First-principles data

crystal, method, onset of direct absorption at 1 per μm [eV], theoretical onset above band gap [eV], onset of direct absorption at 10 per μm [eV], direct absorption at 589 nm [per μm], efficiency of an ideal solar cell 0.5 μm thick by direct absorption [%]
WLi2O4-I, r²SCAN shifted to the HSE06 gap, 6.83, 0.05, 6.91, 0.00, 0.0